First-principles data

C₂H₃P in Cmc2₁, No. 36 / HSE06+D3 / calculated smallest direct gap 4.667 eV
AgCNSe in Pnnm, No. 58, -1.2% biaxial strain in the (010) plane / HSE06 / calculated smallest direct gap 3.125 eV
In₂GaB₂N₅ in R3m, No. 160 / LAK / calculated smallest direct gap 1.045 eV
beryllium zinc sulfide Be₂Zn₅S₇ in R3m, No. 160 / GW (G0W0@r2SCAN) / calculated smallest direct gap 3.959 eV